{"compound": "Au₂PdBa₈", "space_group": "C2/m, no. 12", "method": "DFT (r2SCAN)", "electrons per atom (filled shells, Ba 5p)": 6.0, "band centre from the Fermi level (filled shells, Ba 5p) [eV]": -14.52, "electrons per atom (filled shells, Pd 4d)": 9.7, "band centre from the Fermi level (filled shells, Pd 4d) [eV]": -2.66, "electrons per atom (filled shells, Au 5d)": 9.8, "band centre from the Fermi level (filled shells, Au 5d) [eV]": -4.54}
{"compound": "Zn₃Au₁₂Ag", "space_group": "P4/mmm, no. 123", "method": "DFT (r2SCAN)", "interband ε2 (3 eV)": 8.8, "interband ε2 (5 eV)": 4.5}
{"compound": "MnZrSe3", "space_group": "P21/m", "method": "r²SCAN+rVV10", "energy above hull [meV/atom]": 39, "cohesive energy [eV/atom]": 4.78, "density [g/cm³]": 5.45}
{"compound": "Au₆Ge₂Bi", "space_group": "C2/m, no. 12", "method": "DFT (r2SCAN)", "nearest neighbours (Au–Ge) [Å]": 2.58, "nearest neighbours (Au–Bi) [Å]": 2.96}
{"compound": "Sn₃AuTe₄", "space_group": "R3m, no. 160", "method": "r²SCAN+rVV10", "states at the Fermi level [per eV per atom]": 0.37}
{"compound": "Mg₄BaGe₃", "space_group": "P4/mmm, no. 123", "method": "DFT (r2SCAN)", "interband ε2 (0.5 eV)": 2.6, "interband ε2 (0.75 eV)": 2.4, "interband ε2 (1 eV)": 2.3, "interband ε2 (1.25 eV)": 6.7, "interband ε2 (1.5 eV)": 13, "interband ε2 (2 eV)": 16}
{"compound": "RhMg₃Y", "space_group": "P2₁/m, no. 11", "method": "DFT (r2SCAN)", "reflectance (450 nm) [%]": 54, "reflectance (550 nm) [%]": 60, "reflectance (633 nm) [%]": 63, "reflectance (650 nm) [%]": 64}
{"compound": "Ni₁₂CrTi₃", "space_group": "P4/mmm, no. 123", "method": "DFT (r2SCAN)", "volume [Å³ per atom]": 11.3}